We ran ωB97M-V/SMD//B3LYP-D4 with 12 explicit outer waters on the electrode reaction [WO2Cl2(OH)(H2O)]⁻ + H⁺ + e⁻ ⇄ [WOCl2(OH)2(H2O)]⁻ (aqueous) (remark: the method's mean absolute error on like measurements is 0.19 V) and found that its standard potential E° vs. SHE is -0.13 V. When the N_{O}-N_{O} associate in ferroelectric orthorhombic HfO2 (charge +1, spin 1/2, on the O site with 3 Hf at a mean 2.10 Å and the O site with 3 Hf at a mean 2.10 Å, about C1 symmetry, nucleus: O with 4 Hf at 2.14 to 2.25 Å, 3.0 Å from the atom with the most spin) is calculated with HSE06 (remark: the electron may be partly the host's own), the ¹⁷O principal hyperfine coupling constant (smallest in magnitude) is -2.86 MHz, the ¹⁷O principal hyperfine coupling constant (middle by magnitude) is -2.87 MHz, the largest-magnitude principal value of the ¹⁷O hyperfine tensor is -6.60 MHz and the core correction A1c to the ¹⁷O Fermi-contact hyperfine coupling is 0.78 MHz. When a freestanding [100]-oriented nanowire, 1.6 nm in diameter, of NTi (Fm-3m, cubic) (90-atom Ti45N45 repeat unit) is calculated with PBEsol on rescaled r2SCAN geometries, the DOS at EF is 0.460 states/(eV atom). We ran r2SCAN-D4/SMD//B3LYP-D4 on HF2⁻ attack on SiH(OSiH3)2–OSiH3 (molecular model of HSQ) in water with cleavage of the Si–O bond (explicit solvation by 3 further H2O, 1 mol dm⁻³ etchant, by an associative mechanism) (remark: this method missed its lab check; the change with temperature is unreliable) and found that its log10 of the pseudo-first-order Eyring rate constant per bond in s⁻¹ at 80 °C and 1 mol/L etchant is 4.5. When the band of the bend of OH bonded to two Ir (2 modes per cell) at the reacting site before the step OH* → O* + H* (earlier: OH is adsorbed alone) on clean (111) surface of iridium (1.0 nm² surface cell) is calculated with rev-vdW-DF2 (remark: such values missed their lab check in r2SCAN+rVV10), the intensity-weighted average harmonic wavenumber is 728 cm^-1. When an O atom (neighbours Ga at 1.83 Å (which has 4 O), Ga at 1.89 Å (4 O), Zn at 2.02 Å (4 O)) in a-GaZnO (Ga:Zn = 2:1) (no defects, quench #1, broadening = 1 eV, energy calibrated to expt. ZnO peak) is calculated with r2SCAN with a full core hole (remark: not checked against measurements; a learned potential made the glass), the O K-edge XANES peak height (absolute cross section, peak 1 of 3) is 1.28 Mb, the oxygen K-edge photoabsorption cross section at peak 2 of 3 is 0.45 Mb and the maximum cross-section of the 3rd of 3 peaks in the O K-edge absorption spectrum is 0.49 Mb. We ran G0W0@ωB97X-D3(BJ)//ωB97X-D3(BJ) on gaseous C2F5Br (name: bromopentafluoroethane) (remark: not checked against measurements) and found that its BE of occupied level 9 (levels counted from the highest, degeneracies grouped) is 20.2 eV, its BE of occupied level 10 (levels counted from the highest, degeneracies grouped) is 21.3 eV, its BE of occupied level 11 (levels counted from the highest, degeneracies grouped) is 21.5 eV, its BE of occupied level 12 (levels counted from the highest, degeneracies grouped) is 23.2 eV, its BE of occupied level 13 (levels counted from the highest, degeneracies grouped) is 25.2 eV and its BE of occupied level 14 (levels counted from the highest, degeneracies grouped) is 27.1 eV. When the aqueous conversion of [Ce(C2H3O2)2(OH)(H2O)3] (distorted dodecahedral, doublet, ligand bound by 4 carboxyl O) to [Ce(C2H3O2)2(OH)(H2O)2] (pentagonal bipyramidal, doublet, ligand bound by 4 carboxyl O) (balanced by liquid water; ligand, in any protonation state: acetate) is calculated with r2SCAN-D4/SMD//B3LYP-D4 with no outer waters (remark: not checked against measurements; Ce's f orbital was held fixed, which can move it by several kJ/mol), the ΔG° at 25 °C is 8.7 kJ mol⁻¹. When an O atom (neighbours Ga at 1.81 Å (which has 4 O), Ga at 1.90 Å (5 O), In at 2.08 Å (5 O)) in a-InGaO (In:Ga = 1:2) (no defects, quench #8, broadening = 1 eV, energy calibrated to expt. ZnO peak) is calculated with r2SCAN with a full core hole (remark: not checked against measurements; a learned potential made the glass), the O K-edge XANES peak height (absolute cross section, peak 1 of 2) is 1.17 Mb and the oxygen K-edge photoabsorption cross section at peak 2 of 2 is 0.93 Mb. We ran HSE06 on the point defect Sr_{Ga} in monoclinic Ga2O3 (charge 0, spin 1/2, on the Ga site with 6 O at a mean 2.00 Å, about C1 symmetry, nucleus: Sr with 7 O at 2.25 to 2.95 Å, part of the defect, 2.39 Å from the atom with the most spin) (remark: a lower, rearranged state exists) and found that its f-projected spin magnetization within the atom's PAW sphere is 0.001 electrons. When gaseous SiCl2(SMe2) (name: dichloro(dimethyl sulfide)silicon) is calculated with G0W0@ωB97X-D3(BJ)//ωB97X-D3(BJ), the BE of occupied level 1 (levels counted from the highest, degeneracies grouped) is 8.5 eV, the BE of occupied level 2 (levels counted from the highest, degeneracies grouped) is 10.7 eV, the BE of occupied level 3 (levels counted from the highest, degeneracies grouped) is 10.8 eV, the BE of occupied level 4 (levels counted from the highest, degeneracies grouped) is 11.3 eV, the BE of occupied level 5 (levels counted from the highest, degeneracies grouped) is 11.8 eV and the BE of occupied level 6 (levels counted from the highest, degeneracies grouped) is 12.1 eV. We ran HSE06 on an O vacancy near the interface of a HfO2 and SiO2 bilayer on Si(110), HfO2 outermost (0.1 Å into the amorphous HfO2 from interface 2, the first interface of SiO2 with HfO2, at a site bonded to 2 Hf + 1 Si) (remark: one site in one model; a nearby site is lower; a lower state of another sort isn't counted; a lower structure may be missing; this method missed its lab check; includes rebonding) and found that its ΔQ (+2/+1) is 10.6 amu^½ Å. When an In atom (bonded to 5 O; 3.70 Å from the defect) at interstitial H (charge +1; as a hydroxyl; nearest metals In at 2.4 Å, In at 2.7 Å, In at 2.8 Å, In at 2.9 Å and In at 3.7 Å) in amorphous-phase In2O3 is calculated with LAK on r2SCAN geometries (remark: such values missed their lab check, which had only other elements; a learned potential made the glass), the ¹¹⁵In NQCC (C_Q) is -121 MHz. We ran LAK on r2SCAN geometries on a Zn atom (bonded to 4 O; 3.71 Å from the defect) at two interstitial H from a split H2 (charge 0; as one H on metal and a hydroxyl; the metals nearest to either H are Zn at 1.7 Å, Zn at 1.8 Å, In at 2.7 Å, Zn at 2.7 Å and Zn at 2.7 Å) in amorphous indium gallium zinc oxide with an atomic ratio of In:Ga:Zn = 5:1:6 (remark: such values missed their lab check; a learned potential made the glass) and found that its zinc-67 quadrupolar coupling C_Q is 43.0 MHz. We ran rev-vdW-DF2 on the reaction Ru(acac)2(CO)2* → Ru(CH3C(O)CHC(CH2)O)(acac)(CO)2* + H* on Ru(0001) precovered with 5.0 O per nm² (1.59 nm² cell, acac: acetylacetonate) (remark: this method missed its lab check on clean surfaces' barriers; any barrier to entering the layer is left out) and found that its transition-state level on the energy profile, with the gas-phase reactant as zero is -2.49 eV. We ran PBEsol on the band of the bend of NH bonded to two Si (mixed with the antisymmetric Si-N stretch of NH bonded to two Si; the 2nd highest in wavenumber of 3 such; 3 modes per cell) on amorphous Si3N4 surface terminated with 4.3 NH2 and 4.3 NH groups per nm² (1.2 nm² surface cell) (remark: not checked against measurements; one small patch, and a learned potential made the glass; rough, from few k-points) and found that its in-plane IR intensity per cell (x + y) is 1300 km/mol. We ran rev-vdW-DF2 on an ordered monolayer of the sulfonic acid C4H10O3S (R-SO3H → RSO3* + ½ H2, R = butyl) on (111) face of bare rhodium (remark: not checked against measurements; a small difference, which magnifies errors) and found that its ΔE per added molecule (3.22 → 4.02 molecules/nm², ΔE < 0 favorable) is -1.3 eV and its ΔE per added molecule (4.02 → 4.60 molecules/nm², ΔE < 0 favorable) is -1.5 eV. We ran RPBE on an O vacancy near the amorphous SiO2/β-Ga2O3(-201) interface (5.1 Å into the amorphous SiO2 from interface 1, total charge 0, reaction: Si-Si + H2O → Si-OH + H-Si) (remark: one path at one site in one model; an end point may not be fully relaxed; not checked against measurements) and found that its activation barrier in the forward direction is 0.91 eV. We ran PBEsol on HSE06 geometries on the Na_{Mg}-H_{i} associate in rocksalt MgO (charge -1, spin 1/2, about C3v symmetry, nucleus: Mg with 1 H at 1.86 Å and 6 O at 2.09 to 2.19 Å, 1.86 Å from the atom with the most spin, mean of 3 alike) (remark: this charge is never the stable one; the isotropic part lacks core polarization) and found that its A_iso(²⁵Mg) is 0.04 MHz and its axial component b of the ²⁵Mg hyperfine tensor (A∥ = A_iso + 2b) is -0.76 MHz. We ran HSE06 on r2SCAN geometries on a Zn atom (bonded to 4 O; 2.67 Å from the defect) at interstitial H (charge -1; as H on metal; nearest metals Zn at 1.8 Å, Zn at 1.8 Å, Zn at 2.5 Å, Zn at 2.7 Å and In at 3.0 Å) in amorphous In-Ga-Zn oxide (In:Ga:Zn = 1:1:2) (remark: such values missed their lab check; a learned potential made the glass; usually not the lowest form at this charge) and found that its zinc-67 quadrupolar coupling C_Q is -21.2 MHz. We ran PBE0-D3(BJ)/SMD//B3LYP-D4 on the reaction SiH(SiH3)2-SiH3 + HF2⁻ (Si-Si cleavage, aqueous, Si cluster model) (1 extra explicit H2O, 1 M etchant, associative mechanism) (remark: this method missed its lab check; the change with temperature is unreliable; rough, as its top isn't a saddle; with so few waters the barrier may be far off) and found that its log10 of the pseudo-first-order Eyring rate constant per bond in s⁻¹ at 80 °C and 1 mol/L etchant is -7.2. We ran PBEsol on Zn-for-Si substitution at the Si-terminated CoSi2(111)/Ta-terminated TaN(0001) (WC-type) CSL interface (0.86 nm² of interface per solute atom, surface cell ratio 7:12, relative rotation 10.9°, residual TaN strain -2.2% / -2.2%) (remark: not checked against measurements; an idealized interface, with no sites tried inside the TaN) and found that its segregation energy at the most stable site, relative to a substitutional site in bulk CoSi2 (negative = favorable segregation) is -0.55 eV. When the Y_{La}-V_{O} associate in hexagonal La2O3 (P-3m1, trigonal) (charge -1, spin 1/2, on the O site with 6 La at a mean 2.73 Å, about C1 symmetry, nucleus: La with 7 O at 2.31 to 2.77 Å, 3.96 Å from the atom with the most spin) is calculated with PBEsol on HSE06 geometries (remark: this charge is never the stable one; the defect's images may have set the spin's place; the isotropic part lacks core polarization), the ¹³⁹La Fermi contact hyperfine coupling is 13.4 MHz and the lanthanum-139 axial hyperfine parameter b (with A∥ = a + 2b) is 0.35 MHz. We ran LAK on r2SCAN geometries on a Zn atom (bonded to 4 O and 1 H; to 4 O without the defect; 1.53 Å from the defect) at an O vacancy holding two H (charge +2; as one H on metal and a hydroxyl; the missing O was bonded to 2 Ga and 2 Zn; nearest metals Zn at 1.5 Å, Ga at 1.9 Å, Zn at 2.2 Å, Ga at 2.3 Å and Ga at 3.3 Å) in amorphous indium gallium zinc oxide with an atomic ratio of In:Ga:Zn = 1:3:2 (remark: such values missed their lab check; a learned potential made the glass) and found that its zinc-67 quadrupolar coupling C_Q is -19.6 MHz. When the Y_{Hf}-V_{O} associate in HfO4Zr (Pc, monoclinic) (polar orthorhombic phase, Hf and Zr in alternate (001) planes, charge 0, spin 1/2, on the O site with 2 Hf and 1 Zr at a mean 2.11 Å, about C1 symmetry, nucleus: Zr with 7 O at 2.04 to 2.28 Å, 3.54 Å from the atom with the most spin) is calculated with r2SCAN on HSE06 geometries (remark: the isotropic part is numerically unsure by about 3 MHz; the isotropic part lacks core polarization; in a test radical the isotropic part was over 25% off the all-electron value), the a_iso(⁹¹Zr) is -11.4 MHz. We ran LDA on a bilayer of PtSSe (Se-Pt-S from the bottom) on GaS in AbbA BcA stacking (sites lettered from the bottom, anions in capitals, strained to a common lattice) (remark: not checked against measurements) and found that its interlayer separation measured between the facing planes of atoms is 2.997 angstrom, its potential step ΔV (upper minus lower vacuum) is -864.2 mV, its interlayer C-mode frequency (rigid-layer approximation) is 16.3 cm^-1 and its rigid-layer breathing mode frequency is 26.8 cm^-1. We ran harmonic transition-state theory on RPBE//rev-vdW-DF2 on SiHCl3* → SiHCl2* + Cl* on F-precovered, Si-terminated Mo3Si(110) (14.8 F/nm²) (supercell area of 1.35 nm²) (remark: the layer has a lower arrangement that the search missed; the barrier may be too high, as the path starts above the reactants' lowest state; the surface itself rearranges; counts from the reactant's rearranged layer; the top may be too high, as its layer is in a higher form than the reactant's; may include a further rebuilding of the surface; a lower path may have been missed) and found that its log10 of the probability of reaction per impinging gas molecule at 300 °C, provided the layer does not block it is -50.4. We ran DD-PBE0 on HSE06 geometries on Ga on Sn's site next to a vacancy of O in rutile SnO2 (P42/mnm) (charge +2, spin 1/2, about Cs symmetry, nucleus: Sn with 6 O at 2.04 to 2.10 Å, 4.85 Å from the atom with the most spin, mean of 2 alike) and found that its N↑ − N↓ in the atom's Voronoi cell is 0.000 electrons. When the aqueous half-reaction [WF5(H2O)] + e⁻ ⇌ [WF5(H2O)]⁻ is calculated with ωB97M-V/SMD//B3LYP-D4 with no outer waters and a literature proton hydration energy (remark: this method missed its lab check; the method's mean absolute error on like measurements is 0.49 V), the standard potential E° vs. SHE is 0.05 V. We ran PBEsol on a 5-atom Nb cluster on Ag(111) (lowest form found, unreacted with the surface) (remark: the same calculation in r2SCAN+rVV10 missed its lab check; the program warned about an electronic state) and found that its Eb = (E_slab + n E_atom − E_cluster/slab)/n is 5.72 eV. We ran HSE06 ΔSCF on an O atom (bonded to 3 Zr at 2.00 to 2.22 Å; 2.2 Å from the defect's centre; 5.2 Å into the amorphous Hf0.5Zr0.5O2 from the interface) at an O vacancy (charge -2; 5.6 Å into the amorphous Hf0.5Zr0.5O2 from the interface) in a stack of non-crystalline Hf0.5Zr0.5O2 layer over a non-crystalline SiO2 underlayer (remark: atoms' shifts narrowly missed their lab check; one small model of the interface; includes a wider rearrangement of the stack) and found that its ΔBE(O 1s) vs. the interior mean of defect-free amorphous Hf0.5Zr0.5O2 is -0.64 eV. We ran HSE06 + transition-state theory with a kT/h prefactor on a Ge dangling bond (backed by two Ge and one Si) near the interface of SiO2 on relaxed Si0.25Ge0.75(001) (0.5 Å into the Si0.25Ge0.75 from interface 2, total charge 0, reaction: Ge• + H2O → Ge-OH + H) (remark: one path at one site in one model; the released atom ends up bonded, not free; an end point may not be fully relaxed; more than one step, with one saddle converged; not checked against measurements) and found that its lg(kf/s⁻¹), ZPE-corrected, at 125 °C is -8.8 and its lg(kf/s⁻¹), ZPE-corrected, at 400 °C is 0.3.